When Cr11Rb8Cs2Te16 (Cm, #8) is calculated with DFT-r2SCAN (remark: the magnetic order is undecided), the maximum local moment m_max is 3.72 μB, the saturation magnetic polarisation Js is 0.03 T and the ferromagnetic stabilization energy relative to the lowest competing magnetic order is -49 meV per magnetic atom. When the (100) face of Al4ZnMgS8 (F-43m, #216) is calculated with DFT-r2SCAN (remark: may be polar), the surface energy γ is 0.83 J m-2. When RuSr4O6 (R-3c, #167) is calculated with DFT-HSE06, the calculated minimum direct energy gap is 1.94 eV. When Al2SiSeS4 (Imm2) is calculated with DFT-r2SCAN, the volume per atom is 22.8 Å³/atom. When SbO2 (P42/mnm) is calculated with r2SCAN, for the best-conducting or the mean polarisation, the photon energy at which the interband ε2 reaches 1 for the best-conducting or the mean polarization is 1.26 eV and the lowest plasmon energy (best-conducting or mean polarization) is 1.83 eV. We ran DFT-r2SCAN on SnWO4 (P213) and found that its formation energy from the elements is -2.00 eV atom⁻¹. Measurements on SnWO4 (phase not stated) find a formation enthalpy of -1163 kJ/mol, or -2.009 eV/atom (298 K). We ran DFT-HSE06 on AlSi8As (R3m, #160) and found that its n-type Fermi surface complexity factor Nv*K* from HSE06 is 7.7, its HSE06 conduction-band effective mass in the light-mass direction is 0.27 m_0, its HSE06 electron effective mass along the heaviest direction is 0.42 m_0, its minimum same-k energy spacing from the lowest conduction band to the next near the conduction band minimum in HSE06 is 0.13 eV, its assured HSE06 conduction-band complexity factor is 7.7 and its assured m*_DOS,e (HSE06) is 1.20 m_0. When Bi2SnCo3Zr3Li (P3m1, #156) is calculated with r2SCAN+rVV10, the formation energy from the elements is -0.44 eV atom⁻¹. When Pt3CuO4 (Pmna, #53) is calculated with r2SCAN+rVV10, the calculated band gap is 0.09 eV. When Al6Mg5O14 (R3, #146) is calculated with DFT-r2SCAN, the magnetic moment is 0.00 μB/atom. We ran r2SCAN+rVV10 on the (021) surface of Rb2TlP7 (Cc) and found that its surface energy γ is 0.27 J m-2. When LuZn2Hf2F15 (R3c) is calculated with PBE0, the calculated minimum direct energy gap is 9.14 eV, the D_calc is 4.71 g/cm^3 and the E_compound − E_competing phases is 16 meV per atom. We ran DFT-r2SCAN on the (211) face of CoTiB4 (Pbam, #55) (spin-paired calculation) and found that its work function Φ is 4.87 eV. We ran DFT-r2SCAN on 2H-AuAlO2 (P63/mmc) (temperature: 300, grain: 20) and found that its phonon thermal conductivity along the c axis at 300 K from r2SCAN Boltzmann transport calculations is 35.19 W/mK. When BeSnN2 (I-42d) is calculated with r2SCAN+rVV10 (remark: with spin-orbit coupling), the E_compound − E_competing phases is 43 meV per atom. When MgSiN2 (Pna21, #33) is calculated with DFT-r2SCAN, the D_calc is 3.13 g/cm^3, the E_compound − E_competing phases is 18 meV per atom and the cohesive energy (E_coh) is 5.34 eV atom⁻¹. We ran r2SCAN+DMFT at 600 K with no U on the anions, paramagnetic, from the conductivity under 0.5 eV on Ti5Sc12N18 (P-1, #2) (double counting: following, bands: r2scan, kelvin: 600, wavelength: 5000) and found that its plasma energy from the DMFT conductivity integrated up to 0.5 eV is 3.11 eV. We ran Boltzmann equation in r2SCAN on PdLu2BaO5 (Pnma, #62) (temperature: 300) and found that its directionally averaged lattice contribution to the thermal conductivity at 300 K (DFT, r2SCAN) is 2.21 W/mK, its lowest principal lattice thermal conductivity at 300 K from the phonon Boltzmann equation with r2SCAN force constants is 1.91 W/mK, its max/min LTC anisotropy at 300 K (DFT-r2SCAN + BTE) is 1.30, its r2SCAN average phonon linewidth-to-frequency ratio at 300 K is 3.1 % and its relative coherence contribution to the lattice thermal conductivity at 300 K (BTE, r2SCAN) is 21.00 %. We ran r2SCAN, Reuss's bound at 300 K on Mg2B2O5 (P-1) and found that its bulk modulus in the Reuss approximation at T = 300 K from the r2SCAN meta-GGA is 114.1 GPa. When AlB2-type YB2 (spin-orbit: if heavy) is calculated with DFT-r2SCAN, the ρ(300 K) for 8 nm × 8 nm wire (r2SCAN, SOC-corrected where applicable) is 27.4 μΩ cm. When MgAs2O6 (P-31m) is calculated with DFT-r2SCAN, the D_calc is 5.01 g/cm^3, the E_compound − E_competing phases is -49 meV per atom and the cohesive energy (E_coh) is 4.49 eV atom⁻¹. We ran HSEsol on SF7B (R3, #146) and found that its calculated minimum direct energy gap is 8.11 eV, its D_calc is 1.71 g/cm^3 and its E_compound − E_competing phases is -13 meV per atom. When Re2Sc3GeB2 (I4cm, #108) is calculated with DFT-r2SCAN, the volume per atom is 14.2 Å³/atom. We ran DFT-r2SCAN on Pt3NiP8 (R-3, #148) and found that its D_calc is 8.15 g/cm^3, its E_compound − E_competing phases is 20 meV per atom and its cohesive energy (E_coh) is 4.75 eV atom⁻¹.